Computed values

Task: estimate the r2SCAN+rVV10 result for one triplet O2 molecule in Si₄O₅N₂ (amorphous) (at rest in the lowest-energy site of one cell, centered 2.67 Å from the nearest atom of the pristine glass, shortest O–O contact 2.77 Å) (remark: a learned potential made the glass; the search can miss sites where the gas takes an electron or reacts).
Answer: q_Bader(molecule) -0.03 e, molecular spin population as a fraction of that of the isolated molecule 0.99, molecular bond length d 1.223 angstrom, max. atomic displ. (host atoms) 0.08 angstrom and glass-network distortion energy ΔE_dist 0.02 eV

Q: What does r2SCAN molecular dynamics give for the recoil ejection of Cl from the surface of initially clean asymmetric-dimer Si(100)-p(2×2) with Cl added to a coverage of 1.7 × 10¹⁴ atoms/cm² (1.18 nm² slab at 0 K, outermost Cl with 1 bond to substrate Si, launched at 5.063 eV along the outward normal, single run)?
A: The rise in potential energy 10.15 fs into the simulation is 0.91 eV, the rise in potential energy 22.47 fs into the simulation is 2.08 eV, the rise in potential energy 37.7 fs into the simulation is 3.07 eV, the rise in potential energy 57.33 fs into the simulation is 3.79 eV and the rise in potential energy 80.94 fs into the simulation is 4.04 eV.

Task: estimate the transition-state theory on r2SCAN+rVV10 result for MoF6 adsorbed on clean W(110) (surface cell area 1.13 nm², p = 10 Pa).
Answer: log10 of the fractional coverage of physisorbed or chemisorbed intact molecules in equilibrium with the gas at 250 °C, not counting reactions 0.0

Task: estimate the r2SCAN meta-GGA result for an O atom (bonded to 2 Ga and 1 Zn; 2.74 Å from the defect) at interstitial H (charge +1; as a hydroxyl; nearest metals Zn at 2.4 Å, Zn at 2.5 Å, Zn at 2.5 Å, Zn at 2.6 Å and Zn at 2.6 Å) in amorphous Ga-Zn oxide (Ga:Zn = 1:5) (remark: such values missed their lab check; a learned potential made the glass).
Answer: ¹⁷O C_Q 5.09 MHz and EFG asymmetry parameter η 0.59

Q: What does r2SCAN+rVV10 give for Cu(111) with Pd in a quarter of its top layer (remark: the added element's arrangement is assumed)?
A: The d-band centroid of outermost-layer Cu measured from the Fermi level is -2.49 eV and the d-band centroid of outermost-layer Pd measured from the Fermi level is -2.48 eV.

Q: What does PBEsol on r2SCAN geometries give for the recoil ejection of F from the surface of fluorinated monoclinic HfO2(001), with 7.6 bridging F per nm² (momentum imparted along the outward normal to the topmost atom, F, held to the surface by 2 F-Hf bonds, 1.06 nm² surface cell at 0 K) (remark: not checked against measurements)?
A: The unrelaxed removal energy of neutral F (all atoms fixed) is 7.58 eV.

Q: What does r2SCAN+rVV10 give for a single Cl₂ molecule on suspended graphene with a one-ring hexavacancy whose 6 edge carbons are substituted by nitrogen (at the saddle point for passage through the sheet)?
A: The pore expansion (mean in-plane displacement of the nearest atoms away from the guest) is 0.03 angstrom, the maximum displacement of the membrane atoms is 0.08 angstrom, the sheet deformation energy is 0.04 eV and the net magnetic moment is 0.00 μB.

Q: What does r2SCAN+rVV10//rev-vdW-DF2 give for CH₃F/Pt(111) (remark: the same calculation in rev-vdW-DF2 missed its lab check on binding energies)?
A: The Gibbs adsorption energy within the harmonic approximation at 200 °C and 10 Pa is 0.66 eV, the Gibbs adsorption energy within the harmonic approximation at 300 °C and 10 Pa is 0.85 eV and the Gibbs adsorption energy within the harmonic approximation at 400 °C and 10 Pa is 1.03 eV.

Task: estimate the HSE06 hybrid DFT result for P replacing Si (P_Si) in 4H-SiC (at the 2a Wyckoff position, CN = 4 (C), d_avg = 1.88 Å, Δμ_i = 0 for all exchanged species, referenced to the pure elements) (remark: not checked against measurements).
Answer: defect formation energy E^f for a mid-gap Fermi level 0.83 eV, most stable charge state with the Fermi level at midgap 1 e and E_form at the VBM (q = +1) -0.74 eV

Q: What does HSE06 hybrid DFT give for substitutional Ag (Ag_Ge) in diamond-cubic Ge in Fd3̄m, No. 227 (overall spin moment 2 μB when the defect charge is -1, 1 μB when it is -2) (remark: the spin is unsure; such energies were too low in their lab check)?
A: The vertical emission energy for radiative capture of an electron by the defect in charge state -1 is 0.18 eV, the vertical electron photoionization energy of the defect in charge state -2 is 0.33 eV, the vertical emission energy for radiative hole capture at charge state -2 is 0.46 eV and the vertical photoionisation energy for hole release from charge state -1 is 0.62 eV.

Q: What does HSE06 on r2SCAN geometries give for an O atom (bonded to 2 In and 2 Zn; 3.86 Å from the defect) at interstitial H (charge +1; as a hydroxyl; nearest metals Zn at 2.3 Å, Ga at 2.4 Å, Zn at 2.4 Å, In at 2.6 Å and Zn at 2.7 Å) in amorphous InGaZnO4 (cooled at 3 K/ps) (remark: such values missed their lab check; a learned potential made the glass)?
A: The ¹⁷O C_Q is -4.56 MHz.

Task: estimate the optB88-vdW//rev-vdW-DF2 result for *N(CH₃)₃ + *O → *CH₃N(CH₂)CH₃ + *OH on Ru(0001) (remark: not checked against measurements).
Answer: ΔE_rxn (species adsorbed separately) 0.46 eV

Q: What does r2SCAN+rVV10 give for a pseudomorphic Zn overlayer on Au(110) (remark: this method missed its lab check on wetting; includes a change of the substrate itself; a form with a torn or sheared substrate is lower)?
A: The energy per atom to add ML 1, referenced to strain-free bulk metal (negative if wetting) is -0.56 eV, the change in surface free energy from the first ML at 0 K, with the metal chemical potential set to the bulk metal is -0.75 J/m², the adsorption energy per atom of the first monolayer, free-atom reference (positive = exothermic) is 2.24 eV and the energy per atom to bury the first monolayer beneath the top substrate layer is 0.03 eV.

Task: estimate the optB88-vdW//rev-vdW-DF2 result for the reaction MoO2(acac)2(g) + 1/3 (CH3)2NNH2(g) → Mo(s) + 1/3 CH3NCH2(g) + 11/3 CH3CHO(g) + 1/3 HCN(g) + 7/3 CO(g) (acac: acetylacetonate) (remark: this method missed its lab check, putting depositions too far uphill).
Answer: ΔE_rxn (electronic) 6.55 eV, Gibbs free energy of reaction at 200 °C and 1 bar partial pressure of each gas 1.77 eV, Gibbs free energy of reaction at 300 °C and 1 bar partial pressure of each gas 0.88 eV and Gibbs free energy of reaction at 400 °C and 1 bar partial pressure of each gas 0.00 eV

Task: estimate the r2SCAN meta-GGA result for an O atom (bonded to 2 In and 2 Ga at 2.01 to 2.18 Å) in a-In-Ga-O (cation ratio In:Ga = 1:1) (quenched structure 1, no defects) (remark: such values missed their lab check; a learned potential made the glass; the sign means little, as η is near 1).
Answer: ¹⁷O C_Q 2.65 MHz and EFG asymmetry parameter η 0.98

Q: What does r2SCAN meta-GGA give for hydrogen at the coincidence-lattice interface of iridium (111) with the tantalum-terminated (0001) face of WC-type TaN (most stable interstitial site, 1.02 nm² per solute atom, 16:13 coincidence of surface unit cells, 13.9° in-plane rotation, strain in TaN of 2.7% and 2.7%) (remark: not checked against measurements; an idealized interface, with no sites tried inside the TaN)?
A: The energy change on moving the solute from an interstitial site in bulk Ir to the segregation site is -1.33 eV.